Simulation summary

Within r2SCAN+rVV10 with HSE06 band edges, a Cu₆Sn₅(110) contact on KH(100) (remark: this method failed a lab check: a barrier's change between two metals on one substrate) is found to have an electron Schottky barrier of 1.34 eV and a hole Schottky barrier of 3.17 eV.

SnS on SiH was studied in r2SCAN+rVV10 with HSE06 band edges (remark: this method failed a lab check: barrier for holes), where its ΔE_v (SiH relative to SnS) equals -0.481 eV.

R-3 BiI3(0001) on R-3m Bi2Te3(0001) was studied in r2SCAN+rVV10, where its work of separation equals 0.236 J m⁻², its shortest interfacial contact distance equals 4.06 Å and its interfacial dipole equals -0.0506 eV.

Within r2SCAN+rVV10, a NiSi₂(111)/Sc₂O₃(110) stack (remark: this method failed a lab check: work of separation) is found to have a work of separation of 1.28 J m⁻².

Within r2SCAN+rVV10, a PaN(110)/CdZnTe₂(112) [zincblende (110)] stack is found to have a shortest interfacial contact distance of 2.61 Å and an interfacial dipole of -1.61 eV.

Within r2SCAN+rVV10 with HSE06 band edges, a CH/SnSe van der Waals heterostructure is found to have a ΔE_c (CH relative to SnSe) of 1.97 eV.

a Nd₂O₃(0001)/hexagonal Si₃N₄(0001) stack was studied in r2SCAN+rVV10, where its work of separation equals 3.46 J m⁻², its shortest interfacial contact distance equals 1.68 Å and its interfacial dipole equals -2.10 eV.

Within r2SCAN+rVV10 with HSE06 band edges, GaSb(110) on top of Cu₂CdSnTe₄(001), coincidence cell 2 is found to have a ΔE_v (GaSb relative to Cu₂CdSnTe₄) of -0.172 eV and a ΔE_c (GaSb relative to Cu₂CdSnTe₄) of -0.0699 eV.

Cd₄TeS₃ [P-43m] was studied in DFT-r2SCAN, where its cell volume per atom equals 27.6 Å3/atom.

Within r2SCAN+rVV10 with HSE06 band edges, LiOH(001) on top of Ca₄Bi₂O(001) is found to have a ΔE_v (LiOH relative to Ca₄Bi₂O) of -5.70 eV and a ΔE_c (LiOH relative to Ca₄Bi₂O) of -0.433 eV.

P63mc Ru7B3(10-10) on P-3m1 AgScSe2(10-12) was studied in r2SCAN+rVV10 (remark: this method failed a lab check: work of separation), where its work of separation equals 2.22 J m⁻².

a PdHg(110)/Mo(111) stack was studied in r2SCAN+rVV10, where its work of separation equals 3.09 J m⁻², its shortest interfacial contact distance equals 2.65 Å and its Φ(PdHg) − Φ(Mo) equals 0.450 eV.